Formula	Symmetry	System	Functional	Density of states within about 0.2 eV of the Fermi level [states/eV per atom]	Spin polarisation near the Fermi level [%]	Largest spin moment on one atom [μB]	Energy relative to the unstrained cell [meV/atom]	Uniaxial stress, positive in tension [GPa]
FeRh2In	P4/mmm, tetragonal	-4.5% uniaxial strain along [100]	HSE06	0.217	24.17	3.733	22.22	-10.36